NiY2Zn (P4/mmm, no. 123) by MACE-MPA-0 (machine-learned potential) → lowest optical phonon at the zone centre (negative if imaginary) 77.13 cm⁻¹